Simulation summary

At the scalar-relativistic CCSD(T) level, an isolated pair of neutral B and Ag atoms (lowest electronic state found, relative to the separate atoms) (remark: not checked against measurements) shows an interaction energy (1.5 Å apart) of 1.250 eV, an interaction energy (1.6 Å apart) of -0.170 eV and an interaction energy (1.8 Å apart) of -1.569 eV. According to r2SCAN+rVV10 on rev-vdW-DF2 geometries, an ordered monolayer of the phosphonic acid C11H23O3P (R-PO(OH)2 → RPO3H* + ½ H2, R = undec-10-enyl) on clean Mo(110) single-crystal surface (molecular coverage 4.77 nm⁻², 1 per periodic cell) (remark: this kind of calculation missed its lab check; such changes were mostly too negative) has a change in work function on coating of -2.43 eV. At the transition-state theory on HSE06-D3(BJ)//r2SCAN+rVV10 (no better than guessing on published processes) level, the initial uptake of MoOCl4 with no inhibitor on OH-terminated Cu2O(100) (5.6 bridging groups per nm², a model for native Cu oxide) relative to OH-terminated amorphous SiO2 (4.1 groups per nm²) (precursor pressure at the surface 10 Pa) (remark: r2SCAN+rVV10 missed its lab check on sticking probabilities; first steps on ideal surfaces, not a film's selectivity; one patch of a glass that a learned potential made; the slab has a lower form; this approach missed its lab check on selectivity; uptake on oxidised Cu may be too high) shows a log10 of the uptake rate on oxidised Cu over that on SiO2 (250 °C) of 1.1, a log10 of the uptake rate on oxidised Cu over that on SiO2 (400 °C) of 1.9 and a log10 of the uptake rate on oxidised Cu over that on SiO2 (550 °C) of 2.4. At the r2SCAN-D4//ωB97X-D3(BJ) level, the gas-phase ligand-exchange reaction SiF4 + Al(CH3)2Cl → SiClF3 + Al(CH3)2F (remark: not checked against measurements) shows a reaction enthalpy at 298 K of 32.1 kJ/mol. According to RPBE ΔSCF on r2SCAN+rVV10 geometries, an O atom (bonded to H and O) of intact adsorbed H2O2 on bare NiAl (110) substrate (surface concentration Γ = 1.08 nm⁻²) (remark: its lab check passed, but had no case like this; at best metastable, as a reacted form is lower) has a core-level O 1s binding energy (from the Fermi level, calibrated to one measured line) of 531.56 eV. According to r2SCAN, an In atom (bonded to 6 O; to 5 O without the defect; 3.71 Å from the defect) at interstitial H (charge -1; as a hydroxyl; nearest metals In at 2.5 Å, In at 2.6 Å, In at 2.6 Å, In at 2.7 Å and Zn at 3.4 Å) in amorphous oxide with a metal composition of In:Ga:Zn = 5:1:3 (remark: not checked against measurements; a learned potential made the glass; it may ionize in a larger cell; metals trap two of the electrons, and in HSE06 such forms are almost never as stable as charge +1; includes a lasting rearrangement of the glass; without the cell's charged background, about 0.2 eV higher per unit of positive charge; with the core hole its sign may differ) has an initial-state In 1s binding-energy shift (relative to its element's mean in the defect-free film) of 0.24 eV and an initial-state In 1s binding-energy shift (relative to the same atom without the defect) of -0.71 eV. According to r2SCAN+rVV10//rev-vdW-DF2, the surface step [AlH2(acac)]_ads → [AlH2]_ads + [acac]_ads on the Al/Sc-terminated (111) facet of Al3Sc (acac: acetylacetonate) (remark: this method puts whole depositions too far uphill) has a reaction energy (each species adsorbed separately) of 0.00 eV. According to transition-state theory on optB88-vdW//r2SCAN+rVV10, the reaction O-H* + HfCl4 → O-HfCl3* + HCl at a full inhibitor layer of aniline (bound by aniline → C6H6N* + H*; 1.4 per nm²), less one molecule per cell, on dehydrated amorphous SiO2 with 1.4 free OH groups per nm² and strained, exposed Si atoms (1.45 nm² supercell, gas pressure 10 Pa) (remark: not checked against measurements; one patch of a glass that a learned potential made; the slab has a lower form; with estimated vibrations) has a log10 of the rate constant of the reaction from the adsorbed state in s⁻¹ (250 °C) of 2.4. At the rev-vdW-DF2 level, single Li atom on freestanding 1H-NbS2 monolayer with one S vacancy in the top S layer (remark: not checked against measurements; from below, a trap on the path costs more to leave) shows a barrier to pass through the sheet from where it lands (from above) of 3.30 eV and a barrier to pass through the sheet from where it lands (from below) of 3.07 eV. According to r2SCAN, C on O's site next to Mg on Zr's site in monoclinic ZrO2 in P21/c (charge +2, on the O site with 3 Zr at 2.05 to 2.16 Å) has a Bader charge of O (one atom 1.5 Å from the defect's centre) of -1.32 e, a Bader charge of O (one atom 1.7 Å from the defect's centre) of -1.31 e, a Bader charge of O (one atom 2.3 Å from the defect's centre) of -1.40 e, a Bader charge of O (one atom 2.7 Å from the defect's centre) of -1.40 e, a Bader charge of Zr (mean over 2 atoms 3.0 Å from the defect's centre) of 2.62 e and a Bader charge of O (one atom 3.0 Å from the defect's centre) of -1.38 e. According to BEEF-vdW on rev-vdW-DF2 geometries, an ordered monolayer of the thiol C18H38S (R-SH → RS* + ½ H2, R = octadecyl) on clean Au(111) single-crystal surface (molecular coverage 5.49 nm⁻², 2 per periodic cell) (remark: this kind of calculation missed its lab check; without the metal adatoms that real thiolates bind; such changes were mostly too negative; without the herringbone reconstruction) has a change in work function on coating of -1.40 eV. According to PBEsol (partly with r2SCAN force constants) + T-matrix and Boltzmann transport, the point defect C_O in bixbyite diindium trioxide in Ia-3 (charge state -1, 1 unpaired electron, free-carrier scattering neglected, defect concentration 1 × 10²⁰ cm⁻³) (remark: the same calculation in r2SCAN missed its lab check on dopants that give free carriers; leaves out scattering by the defect's spin or reorientation; the change in the bonds probably reaches beyond the atoms calculated) has a lattice thermal conductivity at 300 K (with only the defect's mass change) of 12.8 W/(m K). According to LDA, Sc-doped wurtzite GaN with Sc on 41.7% of cation sites ((0001) film, +1% biaxial strain, Ga28Sc20N48 SQS cell, homogeneous polarization switching via the h-BN-like structure) has a spontaneous polarization (half the charge switched along c) of 106.1 μC/cm². At the HSE06 on r2SCAN+rVV10 geometries level, As-doped 2H-MoS2 (P63/mmc, 6.25% of S sites substituted, 2.3×10²¹ cm⁻³) (neutral dopants periodically arranged in the layered bulk, cell fixed to the undoped r2SCAN+rVV10 one, spin-orbit interaction omitted) (remark: this method missed its lab check) shows a calculated change in the band gap (undoped host with as many holes in jellium) of -0.072 eV, an optical effective mass (undoped host with as many holes in jellium) of 0.862 m_e and a unscreened plasma energy (undoped host with as many holes in jellium) of 1.92 eV. At the LC-ωPBE-D3(BJ)/SMD//B3LYP-D4 level, the aqueous cleavage of the Si-O bond of Si(OH)3-OSiH3 (a cluster model of SiO2) by HF with HCl (3 further explicit waters, etchant at 1 mol/L, its parts already together, associative path) (remark: this method missed its lab check) shows a Gibbs energy of the reactant complex relative to the separated reactants (25 °C) of 14.1 kJ/mol, a Gibbs energy of the first transition state relative to the separated reactants (Si-F forms and H transfer, 25 °C) of 61.8 kJ/mol, a Gibbs energy of the first intermediate relative to the separated reactants (adduct, 25 °C) of 40.2 kJ/mol, a Gibbs energy of the second transition state relative to the separated reactants (H transfer, 25 °C) of 46.1 kJ/mol, a Gibbs energy of the second intermediate relative to the separated reactants (adduct, 25 °C) of 37.3 kJ/mol and a Gibbs energy of the product complex relative to the separated reactants (25 °C) of 11.7 kJ/mol. According to DD-PBE0, interstitial Cu at the Σ5 (001) twist grain boundary in diamond-cubic Si (q = 0, 1 solute atom per 1.48 nm²) (remark: not checked against measurements; its electronic state is unsure) has a segregation energy from an interstitial site in bulk Si (negative if bound) (most stable site) of -0.56 eV. According to r2SCAN+rVV10//rev-vdW-DF2, the decomposition of surface-bound Mo(CO)2 to surface-bound Mo(CO) and CO on silicon-terminated tetragonal MoSi2(112) (remark: the same calculation in rev-vdW-DF2 missed its lab check) has an activation barrier from the adsorbed reactant of 1.60 eV. At the binary-encounter-Bethe (BEB) theory on Hartree-Fock orbitals with an ωB97M-V threshold level, gaseous WO2(NEtMe)2 (name: bis(ethylmethylamido)dioxotungsten) (remark: not checked against measurements; Hartree-Fock's electronic state may differ from DFT's) shows a peak total electron-impact ionization cross section of 25.8 Å² and an electron energy at the peak of the ionization cross section of 82 eV. According to LAK on r2SCAN geometries, a Ga atom (bonded to 4 O; 2.46 Å from the defect) at interstitial H (charge -1; as a hydroxyl; nearest metals Ga at 2.5 Å, Zn at 2.5 Å, In at 2.7 Å, Zn at 3.0 Å and In at 3.1 Å) in reduced-density amorphous InGaZnO4 (ρ = 5.24 g cm⁻³) (remark: such values missed their lab check; a learned potential made the glass; it may ionize in a larger cell; metals trap two of the electrons, and in HSE06 such forms are almost never as stable as charge +1; includes a lasting rearrangement of the glass) has a quadrupole coupling C_Q of ⁷¹Ga of -12.9 MHz. According to binary-encounter-Bethe (BEB) theory on Hartree-Fock orbitals with an ωB97M-V threshold, gaseous GaBr2 (name: gallium dibromide) (remark: not checked against measurements) has an electron-impact ionization rate coefficient (Maxwellian electrons, kT = 2 eV) of 3.7e-16 m³/s, an electron-impact ionization rate coefficient (Maxwellian electrons, kT = 3 eV) of 3e-15 m³/s, an electron-impact ionization rate coefficient (Maxwellian electrons, kT = 5 eV) of 1.8e-14 m³/s and an electron-impact ionization rate coefficient (Maxwellian electrons, kT = 10 eV) of 8.7e-14 m³/s. At the harmonic transition-state theory on RPBE//rev-vdW-DF2 level, the elementary step Zn(C2H5)F* + * → Zn(C2H5)* + F* on Ru(0001) shows a log10 of the forward rate constant in s⁻¹ (200 °C) of 13.0, a log10 of the forward rate constant in s⁻¹ (300 °C) of 13.1, a log10 of the forward rate constant in s⁻¹ (400 °C) of 13.1, a log10 of the backward rate constant in s⁻¹ (300 °C, per site at unit coverages) of 11.0 and a log10 of the reaction probability per collision from the gas (300 °C) of 0.0. According to scalar-relativistic r2SCAN, the Ar + Pd system (two neutral atoms in free space) (lowest-lying state found, classical elastic scattering, repulsive part of the interaction, Pd initially at rest, vs. Ar lab kinetic energy) (remark: not checked against measurements) has a nuclear stopping cross section (at 138 eV) of 211 eV Å², a nuclear stopping cross section (at 413 eV) of 393 eV Å², a nuclear stopping cross section (at 1375 eV) of 712 eV Å² and a nuclear stopping cross section (at 4126 eV) of 1040 eV Å². According to HSE06 (relaxed in HSE06), oxygen vacancy in amorphous mixed In–Zn oxide, metal ratio In:Zn = 1:1 (sample average, E_F set to the CBM, μ = ½E(O2)) (remark: a learned potential made the glass; not checked against measurements) has a formation energy at the most stable site (charge +2) of 1.57 eV and a formation energy at the most stable site (charge 0) of 2.23 eV. At the scalar-relativistic r2SCAN level, the Br + Ir system (two neutral atoms in free space) (lowest-energy state found, classical scattering from the repulsive branch, as a function of c.m. collision energy) (remark: not checked against measurements) shows a momentum-transfer cross section (at 100 eV) of 4.81 Å², a momentum-transfer cross section (at 300 eV) of 3.19 Å², a momentum-transfer cross section (at 1000 eV) of 1.82 Å² and a momentum-transfer cross section (at 3000 eV) of 1.01 Å².